DFT results

Within optB88-vdW//rev-vdW-DF2, SiH(CH3)3* dissociation into Si(CH3)3* + H* on the Ru(0001) surface at an acac coverage of 2.5 nm⁻² (1.59 nm² cell, acac: acetylacetonate) (remark: the same calculation in rev-vdW-DF2 missed its lab check on clean surfaces' barriers; the barrier may be far too high, as the top wasn't joined to the reactant; no saddle, as the path falls straight to the products) is found to have a maximum energy along the proposed reaction path, relative to the adsorbed reactant of 0.30 eV.
Zinc replacing silicon in zincblende Si0.5Ge0.5 (an ordered alloy, charge 0, spin 1, about C3v symmetry, nucleus: Ge with 1 Zn at 2.37 Å and 3 Si at 2.39 Å, 3.99 Å from the atom with the most spin) was studied in HSE06 (remark: probably depends on the cell's size), where its spin-up minus spin-down electron count in the atom's Voronoi cell equals 0.012 electrons, its l = 0 projected spin population in the atom's PAW sphere equals -0.002 electrons, its PAW-sphere p spin population of the atom equals 0.007 electrons and its N_d↑ − N_d↓ in the atom's PAW sphere equals 0.004 electrons.
Within r2SCAN, an O atom (bonded to 2 In and 2 Zn; 2.92 Å from the defect) at an O vacancy (charge 0; the missing O was bonded to 3 In and 1 Zn; nearest metals Zn at 1.6 Å, In at 2.0 Å, In at 2.0 Å, In at 2.9 Å and In at 3.1 Å) in a-In-Zn-O (cation ratio In:Zn = 1:1) (remark: not checked against measurements; a learned potential made the glass; with the core hole its sign may differ) is found to have a ΔE_B(O 1s, initial state) with respect to the pristine-film O average of -0.13 eV and an O 1s binding energy shift without final-state effects, relative to the same atom in the absence of the defect of 0.20 eV.
An N atom (bonded to 2 C and Hf, and to Hf of the surface) of intact adsorbed Hf(NMe2)4 on hydroxylated m-HfO2(-111) with 2.3 terminal OH, 2.3 bridging OH and 2.3 H2O per nm² (0.76 nm⁻² coverage) was studied in r2SCAN ΔSCF on r2SCAN+rVV10 geometries (remark: not checked against measurements; at best metastable, as a reacted form is lower; a bond of the surface opens), where its N 1s binding energy minus that of N bonded to 2 C and one Hf in Hf(NMe2)4 gas equals -0.02 eV, its initial-state N 1s binding energy shift (vs. N bound to 2 C and Hf in gaseous TDMAH) equals 1.09 eV and its N 1s binding-energy shift due to final-state effects, relative to nitrogen bonded to 2 C and Hf in gaseous tetrakis(dimethylamido)hafnium equals -1.11 eV.